formula & symmetry & case & method & remark & result \\
\hline
decomposition of adsorbed SiH2I2 to adsorbed SiHI2 and adsorbed H on silicon-terminated TaSi2(10-12) with 11.8 preadsorbed silicon atoms per square nanometer & - & simulation cell of 1.53 nm² in the surface plane & RPBE//rev-vdW-DF2 & it binds differently on the clean surface; the clean surface's value is doubtful & transition-state destabilisation relative to the clean surface, both energies referenced to the gas (positive = less stable) 0.75 eV \\
substrate-free graphene & - & one impact of a neutral 25 eV Xe atom, incident along the normal, aimed at a point 0.1 Å from the highest C atom, on a line that passes 0.10 Å from C at the top and 1.36 Å from C at the top, slab at 0 K, at the moment of the greatest force on the projectile & r2SCAN+rVV10 on r2SCAN geometries & not checked against measurements; one trajectory, not a mean & relative potential energy (reference: substrate at rest, projectile far from the surface) 8.77 eV \\
interfacial Cu in the Ru(0001)/β-Si3N4(0001) coincidence-lattice supercell & - & areal solute density 1/1.58 nm⁻², commensurate 25:3 surface cells, θ = 30°, ε(Si3N4) = 2.6%, 2.6% & DFT-r2SCAN & not checked against measurements; an idealized interface, with no sites tried inside the Si3N4; the fracture surfaces are metastable; includes a transfer of charge that parted faces wouldn't have & E_seg,FS (solute, bulk Ru substitutional site to Si3N4 fracture surface, negative if bound) -0.45 eV \\
F-terminated m-HfO2(-111) (18.3 F nm⁻²) & - & ligand transfer F* + SiBr4 → Br* + SiFBr3, which hands Br to a top Hf atom (originally bonded to 5 F and 3 O), lateral cell area of 1.31 nm² & rev-vdW-DF2//r2SCAN+rVV10 & not checked against measurements; the starting site has a lower form; the surface is metastable, as it has a lower form & binding energy of the reactant on the surface before reaction (negative if bound) -0.38 eV; E(adsorbed products) − E(separated reactants) 0.43 eV; ΔE (separated reactants → separated products, most stable surface structure found) -0.01 eV \\
TS of the protolysis SiH2Cl2(g) + CH3C(O)OH(g) → SiH2ClOC(CH3)(O)(g) + HCl(g) & - & reaction path with 2S+1 = 1 & ωB97X-D3(BJ) & - & d(H–Cl) of the forming bond 1.98 Å; H–Cl Mayer bond order (forming bond) 0.20 \\
α-Al2O3 & - & gallium–copper complex (Ga_Al–Cu_i), charge +2, spin 1/2, about C1 symmetry, nucleus: O with 1 Cu at 1.90 Å, 3 Al at 1.90 to 2.09 Å and 1 Ga at 2.17 Å, 1.9 Å from the atom with the most spin & r2SCAN on HSE06 geometries & - & ¹⁷O NQCC 2.74 MHz; atomic spin population (Voronoi partitioning) 0.110 electrons \\
wurtzite BeO & P63mc & B on Be's site next to F on O's site, charge 0, C1 symmetry, atom: the defect's F, with 3 Be as neighbours & DFT-r2SCAN & - & on-site force constant along the stiffest axis (all other atoms fixed) 12.8 eV/Å²; self-force constant along the middle principal axis with the rest of the lattice frozen 11.0 eV/Å²; self-force constant along the softest principal axis with the rest of the lattice frozen 9.47 eV/Å² \\
Ti(0001) (clean surface) & - & ordered monolayer of the carboxylic acid C9H18O2 (R-COOH → RCOO* + ½ H2, R = octyl), 5.39 molecules/nm², 2 per cell & rev-vdW-DF2 & this kind of calculation missed its lab check; r2SCAN+rVV10's magnetism here may be an artefact; a carboxylate has bent over, and binds through its carbon too; without spin, though the layer may be magnetic & SAM thickness (uncoated surface's top atom to molecules' top atom, H atoms excluded) 10.8 Å \\
(O2)_i in a-GaZnO (Ga:Zn = 2:1) & - & averaged over void-adjacent sites & DFT-HSE06 & a learned potential made the glass; not checked against measurements, and a related check on crystals missed & charge-state transition level (0/-2) under the CBM 0.93 eV; charge-state transition level (0/-1) under the CBM 1.00 eV; charge-state transition level (-1/-2) under the CBM 0.85 eV \\
bare Si(111)-(2×2) surface with adatoms & - & reaction Si4H10(g) → Si2H5* + Si2H5* (dissociative adsorption; Si2H5 goes to the Si rest atom and Si2H5 to the Si adatom) at an adatom and the nearest rest atom (bare Si and bare Si), 1.54 nm² slab cell & transition-state theory on HSE06-D3(BJ)//r2SCAN+rVV10 & r2SCAN+rVV10 missed its lab check on barriers & log₁₀ of the first-order rate constant for reaction from the adsorbed state, in s⁻¹, at 400 °C 10.0; log₁₀ of the first-order rate constant for reaction from the adsorbed state, in s⁻¹, at 600 °C 10.6; log₁₀ of the first-order rate constant for reaction from the adsorbed state, in s⁻¹, at 800 °C 10.9; log₁₀ of the first-order rate constant for reaction from the adsorbed state, in s⁻¹, at 1000 °C 11.1 \\
bixbyite dysprosium oxide & - & substitutional Rh on the Dy site, on the 8a site with 6 O neighbours at a mean 2.28 Å, with the pure elements as reservoirs & rev-vdW-DF2 with HSE06 band edges & the guest's 4f shell is frozen; not checked against measurements & formation energy for E_F in the middle of the band gap 8.06 eV; energetically most favorable charge state, Fermi level halfway between VBM and CBM 0.00 e \\
TiN(001)/m-ZrO2(010)/TiN(001) (+5.5 O/nm²) & - & O atom (bonded to 3 Zr at 2.09 to 2.11 Å; 2.8 Å from the defect's centre; 4.7 Å into the monoclinic ZrO2(010) from the electrode's outer plane) at interstitial O (4.3 Å into the monoclinic ZrO2(010) from the electrode's outer plane) in a stack & LAK ΔSCF on r2SCAN geometries & atoms' shifts narrowly missed their lab check; one small model of the interface; includes a wider rearrangement of the stack; the shift's zero is unsure by a few tenths of an eV & O 1s core-level shift relative to the mean binding energy 3 to 5.5 Å from the metal in defect-free monoclinic ZrO2(010) -0.26 eV \\
MgAl2O4 & Fd-3m & spinel, (111)[11-2] shear, all other stress components relaxed & DFT-r2SCAN & past the first instability in r2SCAN & strain along the plane normal under 52.5% shear 2.3 % \\
NiAl & Pm-3m & random distribution of P on the Al sublattice, defect-to-lattice-site ratio 2.8:100, corresponding to 6% of the aluminum positions & DFT-PBEsol & - & ρ_calc 6.12 g/cc; volume change relative to the perfect crystal with the same number of lattice sites (uncertainty at least 0.5 percentage points) -0.1 % \\
HfSiO4 & I41/amd & vanadium (V, which isn't a vacancy) on Hf's site, charge -2, spin 3/2, about C2v symmetry, nucleus: O with 1 Si at 1.60 Å, 1 V at 2.12 Å and 1 Hf at 2.16 Å, 2.12 Å from the atom with the most spin, mean of 2 alike & r2SCAN on HSE06 geometries & the sign means little, as η is near 1 & ¹⁷O NQCC -2.46 MHz \\
GaN:Sc (P63mc, [Sc] = 2.7×10²¹ cm⁻³, 6.25% of Ga sites) & - & periodically repeated neutral dopants, lattice constants fixed at the undoped r2SCAN values, no SOC & TASK on r2SCAN geometries & not checked against measurements & host-band free-carrier count per dopant 0.00 \\